First-principles data

Q: What does DFT-r2SCAN give for YPdPtAl (P-3m1)?
A: The orbital-resolved DOS at EF for Y 4d (eV⁻¹ per Y atom) is 0.67, the orbital-resolved DOS at EF for Pd 4d (eV⁻¹ per Pd atom) is 0.14, the orbital-resolved DOS at EF for Pt 5d (eV⁻¹ per Pt atom) is 0.15 and the orbital-resolved DOS at EF for Al 3p (eV⁻¹ per Al atom) is 0.66.

Q: What does DFT-r2SCAN give for GaMgRu (I4mm, tetragonal)?
A: The plasma energy ħω_p is 4.22 eV, the square root of the mean-square Fermi velocity is 5.09 ×10⁵ m/s, the ρ·λ is 14.7 ×10⁻¹⁶ Ω m², the ωp,min is 3.92 eV, the maximum plasma frequency is 4.75 eV and the best-axis ρλ is 12.5 ×10⁻¹⁶ Ω m².